Simulation summary

According to DFT-HSE06, α-LiAlO2 (R-3m) (+1.2% biaxial strain in the (0001) plane) has a calculated min. direct gap of 8.114 eV.

According to GW (G0W0@PBE), alpha-WO$_3$ (P4/nmm) (+2.25% [001] uniaxial strain) has a calculated min. direct gap of 1.175 eV. In experiments on unstrained WO3 (P21/c), the smallest direct gap is 3.5 eV (direct optical gap, photoelectrochemical).

According to AM05, Sn2SeTe (R-3m) (on the lattice of Ge2SeTe) has a calculated VBM–CBM gap of 0.0 eV.

According to DFT-PBEsol, MnRhNiGe (F$\bar{4}$3m) has a total magnetic moment per atom of 1.0 μB per atom.